Relaxed structures from a DFT study of these cases:
- C on O's site with added H near the interface of amorphous HfO2 on amorphous InGaZn4O7
- C on O's site near the interface of amorphous HfO2 on amorphous InGaZn4O7

They can include metastable forms and reference structures, such as a clean host or a free molecule. Learned potentials proposed many of the starting structures, and made any amorphous part.

A periodic cell (CGa11HHf40In11O156Zn44, charge +3), relaxed in r2SCAN:
264
Lattice="11 0 0 0 11 0 0 0 26.5684" pbc="T T T"
O 4.422 8.611 0.049
O 2.967 6.464 0.594
O 10.974 7.134 0.575
In 1.54 2.514 0.808
O 6.809 8.979 0.858
O 9.718 9.518 0.873
Zn 0.154 10.812 0.999
Zn 7.332 7.104 1.07
O 6.176 5.542 1.302
Zn 2.823 8.385 1.251
Zn 5.872 1.784 1.402
O 1.344 4.478 1.404
O 1.843 9.966 1.462
O 5.168 10.965 1.516
In 7.991 10.541 1.553
Zn 4.402 5.974 1.89
O 10.86 1.582 1.984
Zn 3.325 0.014 2.151
Zn 10.16 7.979 2.164
O 7.766 1.45 2.311
Zn 5.577 9.17 2.418
O 2.63 1.819 2.454
O 5.339 3.232 2.557
O 8.881 4.092 2.617
Zn 6.906 4.287 2.622
Ga 9.297 2.331 2.746
O 8.427 7.26 2.749
O 4.256 7.846 2.704
Zn 1.487 5.207 3.117
O 3.422 5.486 3.614
O 7.044 9.957 3.57
Zn 0.971 1.762 3.656
In 3.702 3.201 3.723
O 0.111 6.424 3.752
O 10.242 9.13 3.926
In 8.983 5.671 4.023
O 3.954 10.536 4.03
O 1.678 3.491 4.339
Ga 3.688 7.216 4.349
Zn 5.754 0.202 4.378
Zn 8.184 8.656 4.405
O 9.922 1.816 4.503
O 7.025 4.816 4.549
O 2.176 8.315 4.642
Ga 0.383 7.926 4.795
Zn 10.084 10.885 4.777
O 1.226 0.281 5.115
O 4.973 2.053 5.055
Ga 2.696 10.029 5.207
Zn 6.344 3.319 5.468
Zn 0.848 4.649 5.64
O 8.109 7.147 5.615
O 4.899 7.389 5.694
O 9.878 4.886 5.795
Zn 6.374 6.145 5.855
Zn 9.491 2.979 6.089
O 8.916 10.287 6.217
O 5.982 10.813 6.391
Ga 1.131 1.411 6.601
O 10.97 7.922 6.586
Zn 4.596 1.229 6.758
O 7.719 2.346 6.757
O 1.972 5.763 6.753
Zn 5.257 8.977 6.759
O 0.4 3.043 6.91
O 5.408 4.628 6.901
O 3.286 9.613 6.929
Ga 7.673 0.415 6.961
In 9.344 6.49 7.173
O 2.765 1.186 7.437
Zn 3.723 5.356 7.451
Zn 10.268 9.533 7.533
O 10.904 0.495 7.689
Zn 1.52 7.388 7.923
Zn 1.02 4.457 8.213
O 7.81 5.351 8.193
O 6.222 8.264 8.342
In 6.586 3.602 8.4
O 5.199 1.998 8.487
Ga 2.561 10.461 8.472
O 10.858 5.944 8.644
O 7.664 0.165 8.788
O 1.107 9.264 8.833
O 9.233 8.15 8.855
O 2.768 4.159 8.963
O 3.303 6.963 8.962
Zn 3.304 2.334 9.2
Ga 0.223 1.151 9.339
Zn 5.7 0.49 9.542
Zn 4.554 8.342 9.489
O 0.034 3.098 9.641
In 6.739 6.424 9.585
O 4.081 10.247 9.621
O 1.948 0.829 9.848
In 7.558 9.288 9.81
Ga 10.043 6.834 10.03
O 5.392 4.871 10.07
O 7.359 3.013 10.417
In 3.344 5.49 10.506
O 10.125 0.443 10.591
Zn 8.147 1.221 10.619
In 0.053 9.465 10.744
C 10.72 3.507 10.796
H 10.872 4.599 10.877
O 8.56 6.083 10.928
O 6.069 7.952 10.863
O 3.966 2.159 11.091
O 0.398 7.395 11.127
O 6.719 10.953 11.12
Zn 5.537 3.32 11.401
O 8.977 8.947 11.413
Zn 8.313 4.253 11.539
In 3.38 0.056 11.572
O 1.696 9.837 12.003
Zn 10.433 2.051 12.133
O 2.056 4.675 12.068
O 3.769 6.843 12.137
Zn 2.138 7.942 12.139
Zn 2.59 2.735 12.388
O 8.747 1.379 12.632
Zn 8.414 7.384 12.563
Ga 5.212 7.957 12.631
O 4.69 9.714 12.594
Zn 8.787 10.41 12.65
O 1.018 1.681 13.05
Zn 6.172 10.997 13.033
O 5.075 4.087 13.153
Zn 0.607 5.576 13.221
O 8.209 4.114 13.425
O 6.663 7.093 13.436
O 3.77 0.902 13.504
Zn 3.431 5.137 13.625
O 9.72 6.584 13.786
O 1.499 7.213 13.78
Zn 1.058 10.808 13.835
O 6.441 1.769 13.928
Zn 6.485 5.109 13.883
O 10.276 9.899 13.879
O 7.425 9.822 14.022
Ga 8.18 2.351 14.223
O 2.844 3.204 14.331
Zn 10.812 8.104 14.428
O 10.881 4.214 14.472
O 4.598 8.203 14.719
Zn 4.059 10.248 14.661
Hf 4.694 2.279 14.769
Hf 1.05 2.643 15.033
O 2.197 9.681 14.968
O 9.509 1.517 15.295
Hf 9.243 5.194 15.275
O 3.1 5.736 15.445
Hf 2.621 7.696 15.504
Hf 8.864 10.286 15.456
O 7.252 5.811 15.57
Hf 6.513 7.772 15.597
O 1.086 0.827 15.706
O 8.147 3.555 15.996
O 8.479 8.313 16.027
O 4.72 0.707 16.082
O 5.027 3.799 16.084
O 0.703 7.709 16.197
O 7.55 0.461 16.448
O 10.393 9.844 16.649
O 1.797 3.332 16.783
O 9.73 5.928 17.026
O 5.427 6.63 17
O 5.93 9.141 16.994
Hf 1.409 10.283 17.007
Hf 3.344 4.663 17.172
O 2.969 8.831 17.223
Hf 8.767 1.994 17.314
Hf 6.593 4.705 17.375
Hf 10.209 7.898 17.537
Hf 5.883 0.112 17.648
O 10.212 3.45 18.043
O 2.052 0.725 18.184
Hf 4.527 7.975 18.217
O 10.275 0.934 18.26
O 7.317 3.006 18.321
O 2.989 6.31 18.302
Hf 0.934 2.304 18.51
O 4.906 4.363 18.504
O 7.689 5.861 18.701
O 0.485 9.252 18.72
O 7.634 0.48 18.875
O 8.789 8.693 18.869
O 4.809 9.93 18.983
O 2.335 3.865 19.15
O 0.156 6.622 19.105
O 5.18 1.55 19.196
Hf 9.554 5.087 19.158
Hf 9.394 10.604 19.604
O 5.646 7.427 19.834
Hf 4.221 3.295 20.084
Hf 1.8 5.691 20.075
Hf 7.242 2.059 20.335
Hf 7.688 7.697 20.253
O 8.659 3.673 20.421
O 0.645 2.054 20.497
Hf 1.195 8.928 20.528
Hf 4.431 0.053 20.566
O 2.739 7.569 20.643
O 10.945 4.678 20.744
O 2.471 10.428 20.651
O 9.015 1.166 20.829
O 8.986 6.411 20.907
O 5.922 3.488 21.093
O 10.899 10.429 21.065
O 3.398 1.76 21.169
O 3.517 4.957 21.206
O 8.376 9.545 21.245
O 6.243 0.548 21.403
Hf 10.037 2.774 21.583
Hf 4.719 7.415 21.686
Hf 1.627 0.869 21.876
O 4.774 9.482 21.858
O 10.98 7.964 22.031
O 6.759 7.988 22.131
O 1.399 5.903 22.313
Hf 10.193 5.914 22.461
O 5.734 5.918 22.644
O 7.836 2.554 22.659
Hf 6.666 10.032 22.675
O 1.658 3.1 22.856
Hf 9.962 9.9 22.885
O 10.848 1.154 22.981
Hf 6.53 4.102 22.976
O 1.545 9.69 22.983
Hf 2.865 4.557 23.118
O 10.288 3.964 23.227
O 8.272 5.504 23.417
O 3.594 7.41 23.364
Hf 1.549 7.665 23.47
O 8.325 10.908 23.542
O 4.603 3.485 23.601
O 2.499 0.913 23.745
O 8.882 8.285 23.772
Hf 7.142 7.103 24.086
O 5.734 0.618 24.215
Hf 0.463 2.491 24.523
O 10.961 6.726 24.494
O 6.117 8.924 24.463
Hf 7.75 1.521 24.627
Hf 4.089 1.872 24.834
O 2.444 5.706 24.769
O 10.777 9.729 24.792
Zn 9.106 4.187 24.92
O 7.173 3.59 24.962
Hf 1.862 10.426 24.984
O 9.522 2.112 25.147
O 5.638 6.121 25.24
O 2.125 8.409 25.299
Hf 3.944 7.143 25.412
O 2.373 2.959 25.478
O 10.948 4.145 25.739
Hf 9.864 8.119 25.654
O 3.671 0.041 25.796
O 8.216 6.998 25.897
O 0.85 0.911 26.022
Hf 5.575 10.195 26.018
O 7.272 0.421 26.304
Zn 5.905 4.402 26.251
O 5.079 2.627 26.381
Hf 1.089 5.671 26.35

A periodic cell (CGa11HHf40In11O156Zn44, charge +1), relaxed in r2SCAN:
264
Lattice="11 0 0 0 11 0 0 0 26.5684" pbc="T T T"
O 4.411 8.615 0.051
O 2.966 6.46 0.6
O 10.964 7.131 0.564
In 1.491 2.547 0.822
O 6.773 8.973 0.89
O 9.701 9.504 0.898
Zn 0.106 10.829 1.012
Zn 7.315 7.107 1.087
O 6.157 5.545 1.317
Zn 2.835 8.382 1.297
O 1.862 9.999 1.27
Zn 5.864 1.794 1.423
O 1.308 4.506 1.427
O 5.166 10.973 1.505
In 7.969 10.521 1.585
Zn 4.388 5.986 1.927
O 10.827 1.594 1.995
Zn 3.305 0.046 2.091
Zn 10.146 7.936 2.18
O 7.745 1.448 2.312
O 2.598 1.833 2.45
Zn 5.53 9.167 2.461
O 5.319 3.239 2.567
O 8.854 4.103 2.632
Zn 6.874 4.311 2.67
Ga 9.263 2.341 2.766
O 8.396 7.258 2.76
O 4.202 7.838 2.753
Zn 1.437 5.207 3.166
O 3.404 5.469 3.61
O 7.019 9.962 3.578
Zn 0.94 1.803 3.676
In 3.678 3.207 3.736
O 0.074 6.504 3.662
O 10.219 9.168 3.916
In 8.974 5.684 4.049
O 3.941 10.563 3.968
O 1.656 3.523 4.35
Zn 5.733 0.232 4.374
Ga 3.619 7.164 4.438
Zn 8.176 8.684 4.44
O 9.897 1.831 4.509
O 7.024 4.813 4.592
O 2.153 8.367 4.58
Ga 0.37 7.956 4.774
Zn 10.078 10.905 4.799
O 1.23 0.301 5.083
O 4.948 2.062 5.063
Ga 2.706 10.054 5.173
Zn 6.316 3.326 5.523
O 8.112 7.153 5.614
O 4.947 7.418 5.654
Zn 0.958 4.677 5.792
O 9.941 4.918 5.791
Zn 6.379 6.134 5.939
Zn 9.496 3.018 6.101
O 8.9 10.28 6.214
O 5.982 10.83 6.365
O 2.171 5.996 6.453
Ga 1.135 1.388 6.604
O 10.956 7.929 6.552
Zn 5.264 8.992 6.743
Zn 4.596 1.227 6.779
O 7.723 2.35 6.756
O 0.42 3.035 6.844
O 5.378 4.591 6.932
O 3.3 9.662 6.891
Ga 7.669 0.421 6.963
In 9.356 6.513 7.171
O 2.766 1.205 7.436
Zn 3.671 5.329 7.461
Zn 10.293 9.526 7.538
O 10.959 0.431 7.677
Zn 1.549 7.344 7.859
O 7.766 5.38 8.107
O 6.241 8.271 8.309
In 6.596 3.579 8.449
O 5.172 1.993 8.505
Zn 0.731 4.186 8.479
Ga 2.53 10.475 8.467
O 10.936 5.948 8.574
O 7.63 0.156 8.781
O 1.164 9.19 8.807
O 2.624 4.172 8.919
O 3.322 6.942 8.935
O 9.308 8.144 8.869
Zn 3.258 2.354 9.201
Ga 0.129 1.21 9.338
O 10.527 2.958 9.416
Zn 4.554 8.357 9.44
Zn 5.699 0.495 9.573
In 6.726 6.395 9.582
O 4.06 10.259 9.605
O 1.89 0.835 9.831
In 7.591 9.275 9.793
O 5.336 4.871 10.044
Ga 10.066 6.695 10.029
O 7.307 3.014 10.443
O 10.091 0.275 10.514
In 3.309 5.489 10.484
Zn 8.165 1.251 10.632
In 0.03 9.377 10.666
C 10.536 3.434 10.838
O 6.056 7.963 10.809
O 8.491 6.119 10.865
H 0.428 4.05 10.97
O 3.918 2.197 11.091
O 0.397 7.31 11.139
O 6.732 10.942 11.134
Zn 5.572 3.334 11.408
Zn 8.782 4.154 11.418
O 8.953 8.9 11.431
In 3.325 0.075 11.558
Zn 10.581 1.89 12.043
O 1.651 9.819 11.98
O 2.132 4.729 12.13
O 3.77 6.852 12.117
Zn 2.154 7.952 12.136
Zn 2.537 2.78 12.359
Zn 8.395 7.314 12.501
Ga 5.218 7.961 12.538
O 4.625 9.675 12.533
O 8.823 1.279 12.596
Zn 8.711 10.338 12.65
Zn 6.09 0.008 13.016
O 1.109 1.598 13.137
Zn 0.563 5.61 13.102
O 5.106 4.091 13.172
O 8.269 4.113 13.399
O 6.635 7.114 13.405
O 3.953 0.881 13.474
Zn 3.462 5.143 13.643
Zn 6.575 5.106 13.802
O 9.714 6.585 13.756
O 1.48 7.242 13.784
Zn 1.021 10.754 13.818
O 6.501 1.785 13.921
O 10.233 9.9 13.918
Ga 8.249 2.336 14.054
O 7.336 9.823 14.083
O 2.89 3.171 14.327
Zn 10.774 8.096 14.418
O 10.95 4.251 14.492
Zn 4.084 10.277 14.684
Hf 4.759 2.319 14.75
O 4.576 8.254 14.757
Hf 1.083 2.651 15.031
O 2.204 9.764 14.988
O 9.467 1.588 15.276
Hf 9.271 5.185 15.252
O 3.107 5.769 15.464
O 7.276 5.856 15.525
Hf 2.628 7.731 15.462
Hf 6.525 7.804 15.547
Hf 8.833 10.318 15.463
O 0.999 0.882 15.823
O 8.485 8.335 16.026
O 4.745 0.758 16.098
O 8.165 3.668 16.107
O 5.059 3.834 16.089
O 0.702 7.855 16.2
O 7.564 0.498 16.498
O 10.317 9.913 16.72
O 1.864 3.329 16.792
O 9.773 5.967 16.997
O 5.463 6.637 16.992
O 5.945 9.158 16.99
Hf 1.374 10.273 16.999
Hf 3.38 4.677 17.177
O 2.972 8.815 17.218
Hf 8.777 2.056 17.287
Hf 6.628 4.73 17.348
Hf 10.184 7.923 17.525
Hf 5.886 0.125 17.658
O 10.261 3.485 18.035
O 2.053 0.673 18.226
Hf 4.55 7.989 18.189
O 10.248 0.989 18.304
O 7.309 2.982 18.338
O 3.015 6.305 18.342
Hf 0.963 2.281 18.488
O 4.934 4.361 18.516
O 7.727 5.875 18.7
O 0.473 9.255 18.723
O 7.594 0.427 18.941
O 8.789 8.688 18.888
O 4.802 9.93 18.986
Hf 9.59 5.096 19.149
O 0.17 6.632 19.114
O 5.164 1.551 19.212
O 2.351 3.854 19.167
Hf 9.384 10.616 19.599
O 5.648 7.429 19.832
Hf 4.233 3.291 20.082
Hf 1.818 5.693 20.073
Hf 7.251 2.056 20.339
Hf 7.694 7.683 20.257
O 8.68 3.67 20.411
O 0.671 2.048 20.495
Hf 1.183 8.923 20.52
Hf 4.431 0.047 20.575
O 10.962 4.681 20.745
O 2.728 7.571 20.681
O 2.476 10.409 20.691
O 9.019 1.166 20.847
O 8.995 6.406 20.923
O 5.929 3.484 21.106
O 10.902 10.427 21.072
O 3.408 1.751 21.199
O 3.536 4.972 21.212
O 8.383 9.541 21.264
O 6.236 0.549 21.422
Hf 10.063 2.775 21.567
Hf 4.721 7.405 21.682
Hf 1.632 0.861 21.893
O 4.785 9.471 21.862
O 10.987 7.969 22.034
O 6.764 7.977 22.134
O 1.404 5.902 22.323
Hf 10.207 5.911 22.469
O 7.834 2.555 22.672
O 5.738 5.913 22.652
Hf 6.681 10.025 22.67
O 1.675 3.111 22.861
Hf 9.973 9.9 22.893
O 10.844 1.167 22.972
Hf 6.534 4.095 22.99
O 1.525 9.707 23.036
Hf 2.879 4.567 23.119
O 10.299 3.962 23.219
O 8.278 5.499 23.436
O 3.607 7.412 23.374
Hf 1.564 7.674 23.466
O 8.331 10.907 23.548
O 4.607 3.484 23.614
O 2.431 0.933 23.807
O 8.889 8.279 23.773
Hf 7.143 7.102 24.091
O 5.737 0.628 24.23
Hf 0.485 2.477 24.52
O 10.966 6.731 24.489
O 6.132 8.927 24.468
Hf 7.752 1.514 24.635
O 2.454 5.699 24.774
O 10.753 9.75 24.828
Hf 4.08 1.877 24.85
Zn 9.118 4.17 24.911
O 7.176 3.587 24.98
O 9.528 2.116 25.139
Hf 1.848 10.418 25.066
O 5.639 6.121 25.247
O 2.112 8.385 25.305
Hf 3.941 7.14 25.426
O 2.381 2.968 25.508
O 10.964 4.14 25.737
Hf 9.862 8.121 25.661
O 3.686 0.044 25.793
O 8.202 7.019 25.91
O 0.825 0.936 26.045
Hf 5.583 10.194 26.027
O 7.297 0.395 26.305
Zn 5.908 4.403 26.268
O 5.084 2.625 26.389
Hf 1.093 5.678 26.354

A periodic cell (CGa11HHf40In11O156Zn44, net moment 1 μB), relaxed in r2SCAN:
264
Lattice="11 0 0 0 11 0 0 0 26.5684" pbc="T T T"
O 4.385 8.606 0.13
O 10.944 7.102 0.543
O 2.95 6.46 0.655
In 1.468 2.498 0.846
O 6.775 8.957 0.897
O 9.715 9.483 0.859
Zn 7.343 7.098 1.107
Zn 0.154 10.77 1.051
O 6.181 5.539 1.308
Zn 5.908 1.781 1.412
Zn 2.861 8.353 1.448
O 1.283 4.462 1.473
O 1.866 9.955 1.465
O 5.172 10.967 1.513
In 7.99 10.501 1.573
O 10.861 1.556 2.02
Zn 4.432 6.004 1.959
Zn 3.329 0.047 2.144
Zn 10.171 7.917 2.168
O 7.804 1.43 2.308
O 2.631 1.847 2.469
Zn 5.543 9.129 2.494
O 5.404 3.233 2.557
O 8.91 4.116 2.659
Zn 6.933 4.353 2.686
Ga 9.305 2.351 2.768
O 8.43 7.247 2.773
O 4.244 7.79 2.861
Zn 1.482 5.167 3.215
O 3.463 5.408 3.599
O 0.126 6.506 3.634
O 7.056 9.942 3.561
Zn 0.994 1.834 3.712
In 3.749 3.202 3.726
O 10.27 9.174 3.888
O 4.005 10.579 3.994
In 9.059 5.7 4.107
Zn 5.809 0.236 4.356
O 1.735 3.516 4.435
Zn 8.221 8.684 4.443
O 9.974 1.876 4.505
O 2.205 8.353 4.549
O 7.109 4.872 4.607
Ga 3.631 7.038 4.592
Ga 0.419 7.958 4.744
Zn 10.155 10.938 4.705
O 5.051 2.058 5.016
O 1.284 0.291 5.084
Ga 2.756 10.027 5.155
Zn 6.389 3.357 5.473
O 8.292 7.192 5.659
O 5.073 7.375 5.684
O 10.071 4.957 5.845
Zn 1.066 4.683 5.91
Zn 9.585 3.065 6.099
Zn 6.55 6.139 6.081
O 8.908 10.391 6.084
O 2.4 6.093 6.236
O 6.037 10.834 6.354
Ga 1.202 1.35 6.634
O 0.111 7.945 6.55
Zn 4.701 1.281 6.747
O 7.796 2.416 6.721
Zn 5.393 8.978 6.713
Ga 7.706 0.499 6.932
O 0.479 2.995 6.921
O 5.402 4.517 6.868
O 3.329 9.484 6.86
In 9.498 6.579 7.308
Zn 10.212 9.572 7.345
O 2.877 1.118 7.379
Zn 3.735 5.278 7.425
Zn 1.997 7.646 7.537
O 0.117 0.302 7.701
O 7.695 5.505 7.97
O 6.381 8.312 8.311
In 6.639 3.639 8.411
Ga 2.698 10.452 8.44
O 5.279 2.018 8.453
O 7.74 0.263 8.739
Zn 0.669 3.901 8.717
O 10.774 5.634 8.701
O 9.418 8.408 8.731
O 2.651 4.124 8.821
O 3.526 6.879 8.8
O 1.485 9.092 8.808
Zn 3.363 2.354 9.194
Ga 0.276 0.935 9.433
Zn 4.667 8.337 9.395
In 6.811 6.439 9.605
O 4.221 10.222 9.567
Zn 5.697 0.624 9.714
O 2.08 0.779 9.818
O 10.694 2.598 9.8
In 7.692 9.346 9.755
O 5.436 4.86 10.012
In 10.96 8.986 10.277
Zn 8.281 1.311 10.407
O 7.435 3.095 10.412
In 3.403 5.485 10.384
O 10.138 10.917 10.42
Ga 10.347 5.943 10.455
O 6.053 7.965 10.825
O 8.473 6.091 10.895
O 4.233 1.965 10.972
O 0.541 7.199 11.077
O 6.899 10.954 11.086
Zn 5.639 3.335 11.379
O 8.919 8.841 11.461
In 3.354 10.922 11.5
Zn 8.616 4.18 11.601
H 0.769 4.275 11.633
C 10.668 4.433 11.666
Zn 10.652 2.442 11.846
O 2.558 4.423 11.933
O 1.613 9.785 11.917
O 3.719 6.867 12.084
Zn 2.082 7.932 12.144
Zn 9.345 10.549 12.254
O 9.003 1.481 12.352
Zn 2.818 2.545 12.376
Zn 8.309 7.358 12.519
Ga 5.181 7.923 12.536
O 4.727 9.71 12.593
Zn 6.382 10.779 12.946
O 1.044 1.748 12.97
O 5.177 3.963 13.183
Zn 0.283 5.668 13.26
O 3.736 0.933 13.427
O 6.561 7.025 13.406
O 8.2 4.093 13.541
Zn 3.464 5.078 13.564
Zn 1.062 10.832 13.669
O 6.536 1.589 13.824
O 1.389 7.169 13.787
Ga 8.252 2.268 13.906
Zn 6.507 5.084 13.927
O 9.581 6.654 13.89
O 10.208 9.974 13.88
O 7.177 9.58 14.283
O 2.935 3.183 14.389
Zn 10.747 8.178 14.408
Zn 4.073 10.252 14.596
Hf 4.798 2.237 14.686
O 10.905 4.287 14.675
O 4.522 8.209 14.746
O 2.174 9.716 14.894
Hf 1.115 2.676 14.958
O 9.329 1.539 15.216
Hf 9.228 5.233 15.408
O 3.101 5.738 15.391
Hf 2.595 7.704 15.438
Hf 8.747 10.323 15.379
Hf 6.503 7.848 15.527
O 0.992 0.863 15.626
O 7.243 5.886 15.602
O 4.743 0.668 16.017
O 5.077 3.75 16.055
O 8.485 8.326 16.102
O 8.156 3.732 16.235
O 0.656 7.887 16.189
O 7.516 0.457 16.526
O 10.27 9.97 16.605
O 1.798 3.317 16.793
Hf 1.324 10.287 16.883
O 5.362 6.567 17.012
O 5.887 9.094 17.023
Hf 3.359 4.626 17.093
O 9.786 6.012 17.158
O 2.905 8.788 17.197
Hf 8.703 2.042 17.261
Hf 6.562 4.711 17.39
Hf 10.11 8.024 17.491
Hf 5.831 0.067 17.66
O 1.96 0.703 18.101
O 10.212 3.498 18.077
Hf 4.462 7.917 18.198
O 10.16 1.008 18.282
O 2.945 6.226 18.28
O 7.226 2.887 18.356
Hf 0.897 2.303 18.5
O 4.853 4.276 18.499
O 7.651 5.809 18.75
O 0.322 9.401 18.658
O 8.732 8.671 18.91
O 7.511 0.329 18.978
O 4.732 9.874 18.973
O 5.075 1.485 19.202
O 2.294 3.796 19.207
Hf 9.528 5.093 19.201
O 0.274 6.858 19.316
Hf 9.358 10.601 19.575
O 5.62 7.41 19.834
Hf 4.165 3.222 20.082
Hf 1.828 5.668 20.069
Hf 7.193 1.989 20.336
Hf 7.644 7.686 20.292
O 8.628 3.639 20.407
Hf 1.061 8.762 20.383
O 0.623 1.989 20.509
O 2.752 7.561 20.592
O 2.384 10.303 20.566
Hf 4.341 10.965 20.556
O 10.934 4.668 20.728
O 8.979 1.123 20.845
O 8.969 6.404 20.931
O 5.871 3.413 21.107
O 10.868 10.338 21.06
O 3.32 1.662 21.189
O 3.549 4.989 21.182
O 8.335 9.514 21.279
O 6.154 0.503 21.42
Hf 10.018 2.734 21.566
Hf 4.673 7.372 21.671
Hf 1.571 0.708 21.843
O 4.693 9.437 21.893
O 10.939 7.981 22.064
O 6.696 7.976 22.157
O 1.389 5.938 22.304
Hf 10.202 5.89 22.47
O 5.722 5.876 22.639
O 7.816 2.514 22.665
Hf 6.577 10.029 22.718
O 10.825 1.148 22.943
Hf 9.869 9.859 22.85
O 1.713 3.245 22.951
Hf 6.523 4.061 22.972
O 1.634 9.711 23.009
Hf 2.935 4.671 23.134
O 10.283 3.936 23.2
O 8.258 5.479 23.429
O 3.549 7.276 23.36
Hf 1.519 7.701 23.468
O 4.605 3.474 23.626
O 8.268 10.878 23.558
O 2.346 0.986 23.787
O 8.819 8.259 23.78
Hf 7.093 7.065 24.094
O 5.711 0.579 24.224
Hf 0.526 2.458 24.49
O 10.938 6.706 24.47
O 6.04 8.877 24.501
Hf 7.741 1.502 24.649
O 10.77 9.66 24.732
Hf 4.05 1.876 24.848
Zn 9.126 4.137 24.898
O 2.44 5.667 24.854
O 7.172 3.574 24.969
Hf 1.833 10.419 25.01
O 9.53 2.086 25.1
O 5.583 6.101 25.251
O 2.13 8.397 25.29
Hf 3.897 7.15 25.471
O 2.386 2.905 25.585
Hf 9.836 8.085 25.64
O 10.971 4.097 25.736
O 3.654 0.018 25.765
O 8.178 6.981 25.904
O 0.803 0.871 26.047
Hf 5.551 10.173 26.059
O 7.274 0.385 26.313
Zn 5.9 4.39 26.268
O 5.105 2.59 26.367
Hf 1.084 5.627 26.407
